{"formula": "near-interface O vacancy with both H and F added, for a-HfO2 on a-In3GaZn2O8", "case": "0.5 Å into the a-In3GaZn2O8 from interface 1", "xc": "HSE06", "remark": "one site in one model; shallow levels aren't counted", "most stable charge state over the full E_F range of the a-In3GaZn2O8 bandgap [e]": 2}
{"formula": "a-Al2O3/a-In3GaZn2O8 interface with a nearby oxygen vacancy", "case": "site in the amorphous Al2O3 film, 5.2 Å off interface 1, CN = 4 (Al)", "xc": "TASK", "remark": "one site in one model; shallow levels aren't counted; a nearby site is lower; a lower state of another sort isn't counted; a lower structure may be missing", "most stable charge state over the full E_F range of the a-In3GaZn2O8 bandgap [e]": 2}